Simulation summary

[r2SCAN] anti-K2NiF4-type K4OBr2: net moment = 0.0 μB/atom
[PBE] Al6AuDy2Si4 (space group R-3m) (remark: 4f moments left out): net moment = 0.0 μB/atom
[r2SCAN] Al12ZrMg16 (space group I-43m): net moment = 0.0 μB/atom
[PBE] Pd3Y6La (space group P63mc): net moment = 0.2 μB/atom